DFT results

NaAgHgO$_{2}$ (No. 63) by r2SCAN+rVV10 => net spin moment 0.00 μ_B/atom
MgNiSn (No. 216) by r²SCAN => energy relative to competing phases -10 meV per atom
Ta2MnSi6 (C222) by GGA-PBE => crystal density 7.83 g/cm3, energy relative to competing phases 88 meV per atom, E$_{coh}$ per atom 5.64 eV/atom, electronic DOS g(E$_{F}$) 0.23 per eV per atom
TlScZrS$_{6}$ (No. 12) by r2SCAN+rVV10 => Debye sound velocity 2.72 km/s, highest acoustic velocity v$_{max}$ over all propagation directions 5.29 km/s, lowest elastic wave velocity along any direction 1.99 km/s, polycrystalline acoustic impedance 20.0 MRayl, amorphous limit of the lattice thermal conductivity at 300 K from the Cahill model 0.63 W/(m·K)
Li$_{2}$CuAl (No. 216) by GGA-PBE => formation energy from the elements -0.20 eV/atom
alpha-ThCl$_{4}$ by r²SCAN => calculated bandgap energy 4.16 eV
NaYSe$_{2}$ (No. 12) by r²SCAN => net spin moment 0.00 μ_B/atom
YIr$_{2}$BeB (No. 43) by GGA-PBE => net spin moment 0.00 μ_B/atom
HfBe$_{3}$B$_{2}$ (No. 191) by GGA-PBE => cell volume per atom 9.1 Å³ per atom
CsAgTiF$_{7}$ (No. 63) by r2SCAN+U => maximum local moment m$_{max}$ 0.41 μB, μ$_{0M}$ 0.00 T, energy gain of the FM state over the most stable alternative spin configuration -25 meV per magnetic atom
BeMnCl$_{4}$ (No. 82) by r2SCAN+U => maximum local moment m$_{max}$ 4.37 μB, μ$_{0M}$ 0.00 T, energy gain of the FM state over the most stable alternative spin configuration -1 meV per magnetic atom
CsRb$_{2}$Bi (No. 225) by r2SCAN+rVV10 => modulus of rigidity (G) 8 GPa, Young's modulus E 20 GPa